Calculated properties

tetragonal ordered HgS0.5Se0.5 (#129) | SevenNet-l3i5 (machine-learned potential) | V/N: 23 Å³ per atom
trigonal Ga2AlN3 (gallium aluminum nitride) (#156) | GGA-PBEsol | V/N: 11 Å³ per atom